Computed values

1. NaAgCd2F6 [Pmc21], element: Cd: r2SCAN-L mean nuclear magnetic shielding of cadmium-113 3969 ppm, σ(¹¹³Cd) spread between sites 0 ppm